Calculated properties

Calculations on ZnHgS$_2$ [No. 115] with PET-OMat-S (machine-learned potential) yield an E$_{mix}$ (ref. ZnS and HgS, both F$\bar{4}$3m) of 18.79 meV per atom.